DFT results

Calculations on interstitial O2 in low-density a-InGaZnO4 (4.75 g/cm³) (q = 0, O2 (triplet), no M–O bonds (M = metal)) with r2SCAN meta-GGA (remark: a learned potential made the glass) yield an interatomic distance in the O–O bond of 1.205 Å, a highest local vibrational mode frequency of the defect (harmonic, frozen host) of 1608 cm-1 and a mean Bader charge on those oxygen atoms of -0.02 e. With r2SCAN meta-GGA, we obtain for interstitial O2 in an amorphous In–Ga–Zn oxide with atomic ratio In:Ga:Zn = 2:1:1 (charge -1, as a superoxide ion, with O bonded to In at 2.28 Å, In at 2.33 Å, and O bonded to In at 2.38 Å, In at 2.43 Å) (remark: a learned potential made the glass) an interatomic distance in the O–O bond of 1.327 Å, a highest local vibrational mode frequency of the defect (harmonic, frozen host) of 1122 cm-1 and a mean Bader charge on those oxygen atoms of -0.43 e. Calculations on a self-trapped hole center in the peroxide configuration (q = +2) in amorphous In-Ga-Zn oxide (3:2:1 cation ratio) (charge +2, as a peroxide ion, with O bonded to In at 2.17 Å, In at 2.18 Å, and O bonded to In at 2.29 Å, In at 2.39 Å, In at 2.50 Å) with r2SCAN meta-GGA (remark: a learned potential made the glass) yield an interatomic distance in the O–O bond of 1.492 Å, a highest local vibrational mode frequency of the defect (harmonic, frozen host) of 833 cm-1 and a mean Bader charge on those oxygen atoms of -0.71 e.